Calculated properties

WSSe, atomically thin sheet; DFT (r2SCAN); directionally averaged hole effective mass (harmonic mean): 0.405 m₀
zinc-blende tantalum carbide; SCAN; density of states within about 0.2 eV of the Fermi energy: 0.314 states/eV per atom; avg. Fermi velocity vF: 7.688 10⁵ m/s
tetragonal NiMn [P4/mmm]; DFT (PBE); magnetic moment per atom: 0.00 μ_B/atom
AuO2F6 [P-1], at 2 GPa; rev-vdW-DF2; density of states within about 0.2 eV of the Fermi energy: 0.931 states/eV per atom